MnO6RaSe (space group P312), at 6 GPa by HSE06 hybrid DFT => calculated electronic band gap 3.47 eV
quaternary Heusler MnFeCoGa (space group F-43m), -0.75% biaxial strain in the (001) plane by r2SCAN meta-GGA (remark: doubtful) => elastic strain energy -14.79 meV atom⁻¹
IrSn (space group R-3m) by WC => density of states within about 0.4 eV of the Fermi energy 0.599 states/eV per atom
Cu4Si2TeSe5 (space group Cm) by PET-MAD-S 1.6 (machine-learned potential) => minimum optical phonon frequency ω_min at the Γ point (imaginary modes negative) 48.87 cm⁻¹
lithium niobite (LiNbO2), +3% uniaxial strain along [1-100], other dimensions held by PET-OMAD-S (machine-learned potential) => elastic strain energy 10.94 meV atom⁻¹, uniaxial stress (tension positive) 11.81 GPa
C8H6Se2 (space group P2_1/c) by HSE06+D3 => theoretical density 2.125 g/cm³, average distance from each atom to its closest neighbor 1.214 Å, cell length a 9.206 Å, b-axis length 5.899 Å, cell length c 8.081 Å, angle between the a and c axes of the conventional cell 112.2 deg
C16H12N8Se2 (space group P-1) by r²SCAN+D3(BJ) => minimum optical phonon frequency ω_min at the Γ point (imaginary modes negative) 48.11 cm⁻¹
stannous selenide (space group I4/m), +1.6% biaxial strain in the (001) plane, other dimensions held by r2SCAN meta-GGA => harmonic mean of the directional hole effective masses 0.768 m_e; vs measured: unstrained SnSe (orthorhombic, Pnma): hole mass 0.15 m_e (density-of-states)